First-principles data

Task: estimate the r²SCAN+rVV10 result for RaCu (R-3m).
Answer: sliding energy barrier 0.81 meV Å⁻² and barrier height for layer gliding (at the higher-barrier gap where there are two) 0.81 meV Å⁻²